{"compound": "Na5Ni6O12", "space_group": "P1, triclinic", "method": "r²SCAN+U", "magnetic moment [μ_B/atom]": 0.00}
{"compound": "BaSrCu2Se2F2", "space_group": "P4mm, tetragonal", "system": "Cu-site vanadium, in the growth that favours it most", "method": "r²SCAN with HSE06 band edges", "formation energy at the VBM for charge state +4 [eV]": 1.78, "formation energy at the VBM for charge state +2 [eV]": 1.03}